DFT results

Compound  Symmetry  Functional  Result
gallium orthophosphate (GaPO$_4$)  C222$_1$  the Bethe-Salpeter equation (on r2SCAN's bands)  lowest singlet exciton binding energy from the Bethe–Salpeter equation 1.075 eV; energy of the first bright exciton relative to the lowest singlet exciton 706 meV; total oscillator strength f$_{tot}$ of the first bright exciton 0.96 per nm³; energy of the lowest singlet exciton relative to the lowest triplet 257.1 meV
CsCuF$_4$  C2/c  the Bethe-Salpeter equation (on r2SCAN's bands)  lowest singlet exciton binding energy from the Bethe–Salpeter equation 1.060 eV; energy of the first bright exciton relative to the lowest singlet exciton 376 meV; energy of the first non-dark singlet exciton relative to the lowest singlet 376 meV; total oscillator strength f$_{tot}$ of the first bright exciton 1.98 per nm³; first bright exciton's oscillator strength in its most strongly absorbed polarisation 5.9 per nm³; energy of the lowest singlet exciton relative to the lowest triplet 724.7 meV